{"compound": "Al1 Ir1 Ti1 W1", "space_group": "F-43m, no. 216", "system": "same cell size and shape as NbIrTiAl", "method": "HISS", "calculated band gap [eV]": 0.00}